Calculated properties

formula & space group & system & functional & remark & isotropic ²⁹Si hyperfine parameter A_iso [MHz] & A_dip(²⁹Si) (A∥ = A_iso + 2A_dip) [MHz] \\
\hline
diamond cubic Si & Fd-3m & Au on Si's site next to C on Si's site, charge 0, spin 1/2, about Cs symmetry, nucleus: Si with 4 Si at 2.35 to 2.37 Å, 3.88 Å from the atom with the most spin, mean of 2 alike & r2SCAN on HSE06 geometries & the isotropic part lacks core polarization & -28.1 & -4.77 \\